{"formula": "Ir_2 on β-Si3N4(10-10) (4.5 NH2 nm⁻² and 4.5 NH nm⁻²)", "case": "lowest-energy isomer identified, without surface reaction", "xc": "r2SCAN+rVV10", "remark": "this method missed its lab check; a lower flat form between the capping groups may have been missed; rests on an intact structure that is metastable against reacting with the surface", "energy per metal atom referenced to the bulk phase of the metal [eV]": 4.11, "cluster binding energy per atom with respect to atoms in vacuum (> 0 if bound) [eV]": 3.47}
{"formula": "cubic Ag", "sg": "Fm-3m", "case": "adsorbed atomic S on the (111) surface, unreconstructed (332) vicinal face with 13.2 Å terraces, close-packed B ledges (triangular microfacets) decorated with one sulfur atom per 8.6 Å, each attached to 1 Ag at the ledge's foot, 2 at its edge and 2 in the terrace", "xc": "DFT-PBEsol", "remark": "not checked against measurements", "energy relative to the most stable terrace site [eV]": -0.23}
{"formula": "the reaction Al(N(CH3)2)(Cp)* → Al(Cp)* + N(CH3)2* on Al/Co-terminated CoAl(110)", "xc": "harmonic transition-state theory on optB88-vdW//rev-vdW-DF2", "remark": "the same calculation in rev-vdW-DF2 missed its lab check on barriers", "log10 of the forward rate constant in s⁻¹ at 200 °C": 2.8, "log10 of the forward rate constant in s⁻¹ at 300 °C": 4.7, "log10 of the forward rate constant in s⁻¹ at 400 °C": 6.0, "log10(k_rev/s⁻¹) at 300 °C, per site at unit coverages": 6.4}
{"formula": "dissociative electron attachment to gas-phase MoF5Cl yielding Cl⁻ and MoF5", "xc": "CCSD(T)//ωB97X-D3(BJ)", "remark": "not checked against measurements; some of this molecule's thresholds have a large triples correction", "thermochemical reaction threshold ΔE(0 K) [eV]": -1.50}
{"formula": "diamond cubic Si", "case": "gold–antimony complex (Au_{Si}–Sb_{Si}), spin-polarized, total moment 2 μB at charge state 0 and 1 μB at charge state -1", "xc": "HISS + one-dimensional multiphonon theory with HSE06 coupling", "remark": "the spin is unsure; from an extrapolated curve; such values missed their lab check badly, and real capture can be far faster", "direct non-radiative multiphonon capture cross-section for electrons at 300 K, defect initially in charge state 0 [cm²]": 5.5e-18}
{"formula": "reaction Ru(PhEt)(chd)* → Ru(cyclo[C(CHCH3)CHCHCHCHCH])(chd)* + H* on Ru(0001) precovered with 5.0 O per nm²", "case": "1.59 nm² cell, PhEt: ethylbenzene, chd: 1,3-cyclohexadiene", "xc": "RPBE//rev-vdW-DF2", "TS energy shift, covered minus clean surface, gas-referenced [eV]": 0.37}
{"formula": "one Al adatom on freestanding intact graphene with the in-plane lattice expanded by 2% biaxially", "xc": "HSE06+rVV10 on r2SCAN+rVV10 geometries", "remark": "not checked against measurements", "cross-layer diffusion barrier starting at the landing site [eV]": 8.73}
{"formula": "PhSH adsorbed on amorphous HfO2 with 6.7 OH per nm²", "case": "molecular adsorbate, areal density 0.84 nm⁻²", "xc": "r2SCAN+rVV10", "remark": "one small patch, and a learned potential made the glass", "surface distortion energy [eV]": 0.10, "ΔE_def of the adsorbate [eV]": 0.01, "interaction energy of the deformed adsorbate and surface [eV]": -1.16, "dispersion component of the adsorption energy from the nonlocal correlation functional [eV]": -0.51}
{"formula": "the reaction SiHF2* → SiF2* + H* on W(110)", "xc": "optB88-vdW//rev-vdW-DF2", "remark": "the same calculation in rev-vdW-DF2 missed its lab check", "activation energy from the adsorbed reactant [eV]": 0.11}
{"formula": "orthorhombic Sc3Ni4Si4", "sg": "Immm", "case": "lattice parameters a < b < c", "xc": "DFT-r2SCAN", "unit-cell parameter a [Å]": 3.832, "unit-cell parameter b [Å]": 6.434, "c-axis lattice parameter [Å]": 12.577}
{"formula": "B19 WIr", "sg": "Pmma", "xc": "DFT-PBEsol", "remark": "not checked against measurements", "G/A (ballistic) across (001) [×10¹⁵ S/m²]": 0.809, "G/A (ballistic) across (100) [×10¹⁵ S/m²]": 1.03, "G/A (ballistic) across (010) [×10¹⁵ S/m²]": 1.02, "G/A (ballistic) across (110) [×10¹⁵ S/m²]": 1.08, "G/A (ballistic) across (101) [×10¹⁵ S/m²]": 0.978, "G/A (ballistic) across (011) [×10¹⁵ S/m²]": 1.01}
{"formula": "gas-phase reaction B(nBu)Cl2 → BCl2 + nBu", "xc": "a collision-limit estimate on PBE0-D3(BJ)", "remark": "not checked against measurements", "upper-bound log10 k(p→∞) at 200 °C, with k in s⁻¹": -26.1, "upper-bound log10 k(p→∞) at 300 °C, with k in s⁻¹": -18.1, "upper-bound log10 k(p→∞) at 400 °C, with k in s⁻¹": -12.4}